## CsBaInTe₃ in Cmcm
r²SCAN+rVV10 results
ρ: 4.85 g cm⁻³
E_hull (compound itself excluded from the hull): 49 meV/atom
E_coh: 3.46 eV/atom